Calculated properties

Compound & Symmetry & Theory & Debye characteristic temperature from elastic data [K] & expt. \\
\hline
tin zirconium bromide (SnZrBr6) & R-3 & AM05 & 148.2 & - \\
Nb-Pt compound NbPt & Amm2 & PBEsol & 302.0 & - \\
BaTiTa2O8 & C2/m & PBEsol & 280.7 & - \\
SrPtNi & Imma & PBEsol & 270.6 & - \\
aluminium orthovanadate & Cmcm & PET-OMAD-S+D3(BJ) (machine-learned potential) & 734.7 & - \\
scandium indium aluminum nitride (ScInAl2N4) & R-3m & PBEsol & 787.8 & - \\
AlIn5N6 & R3 & r²SCAN & 432.8 & - \\
Ti-Pt compound Ti5Pt3 & Cmmm & HSE06 & 276.2 & - \\
MnNbAl & P63/mmc & PBEsol & 420.6 & - \\
GeHfO3 & P2_1/m & PBEsol & 365.8 & - \\
Hf3Si3N8 & R-3m & HISS+SOC & 552.1 & - \\
molybdenum vanadium tantalum carbide (MoV2TaC4) & Pmm2 & PBEsol & 754.4 & - \\
aluminum(III) oxide & Pnnm & PBEsol & 544.0 & Al2O3 (phase not stated): Debye temperature 1047 K \\
TiZrHfBa3O9 & P3m1 & MACE-MPA-0 (machine-learned potential) & 501.6 & - \\
tantalum tungsten molybdenum phosphide (TaW2MoP4) & Pmm2 & PBEsol & 486.5 & - \\
GaAl2As2Sb & Imm2 & PET-OMAD-S (machine-learned potential) & 317.0 & - \\